{"compound": "KCaZrTaO6", "space_group": "F-43m, no. 216", "method": "r2SCAN meta-GGA", "remark": "doubtful: it includes the strain energy of another functional's geometry", "E_f [eV per atom]": -3.20}
{"compound": "Mg3Co5O8", "space_group": "Pm, no. 6", "method": "DFT (PBEsol)", "remark": "not the ground state", "E_f [eV per atom]": -1.40}